formula; space group; method; remark; K_0 [GPa]
rhombohedral Mg6HgSe3Te4; R3m; MACE-MPA-0 (machine-learned potential); -; 40
orthorhombic In3BP3As; Amm2; PET-MAD-S 1.6 (machine-learned potential); -; 72
MgCdSn2P2As2; P1; GGA-PBEsol; -; 57
Fe3CuNi2Ge2; Fmmm; r²SCAN; doubtful; 164
trigonal LiYSe2; P3m1; GGA-PBEsol; -; 41
Sr3Ca3PbS8; R-3m; GGA-PBEsol; -; 48
tetragonal AuCuGa4; P4/mmm; PET-OMat-S (machine-learned potential); -; 75
Mo2Ti3Mn; R-3m; GGA-PBEsol; -; 181
hexagonal MgGeS2; P63mc; rVV10; -; 42
TiMoS3Te; P3m1; rVV10; -; 51
monoclinic Sc5YN6; P2/m; MACE-MPA-0 (machine-learned potential); -; 179
orthorhombic ScNiC2; Amm2; GGA-PBEsol; -; 186